Within r2SCAN+rVV10 with HSE06 band edges, interstitial Ag in Mg3CdTe4 (space group P-43m) (an ordered alloy) (remark: a lower state may be missing; the guest may have taken a host atom's site; such peaks were too low in GaN) is found to have a luminescence band maximum for radiative capture of a hole by the defect with charge -1 of 1.85 eV.
Within r2SCAN+rVV10 with HSE06 band edges, the As$_\text{S}$ defect in stibnite Sb$_{2}$S$_{3}$ (space group No. 62) (Wyckoff position 4c, coordinated by 3 Sb at an average distance of 2.72 Å) (remark: such peaks were too low in GaN; this method missed its lab check on levels) is found to have a PL peak position for radiative electron capture by the 0 charge state of 1.31 eV.
Within r2SCAN+rVV10 with HSE06 band edges, the Ti$_\text{i}$ defect in Al$_{2}$SbAs (space group No. 115) (alloy with an ordered atomic arrangement) (remark: a lower state may be missing; such peaks were too low in GaN) is found to have a PL peak position for radiative electron capture by the +2 charge state of 0.78 eV.
Within r2SCAN with HSE06 band edges + a polaron self-interaction correction, the K$_\text{Ga}$ defect in GaAl$_{3}$P$_{4}$ (space group No. 215) (alloy with an ordered atomic arrangement) (remark: a charge may not be stable; such peaks were too low in GaN) is found to have a PL peak position for radiative electron capture by the -1 charge state of 0.65 eV.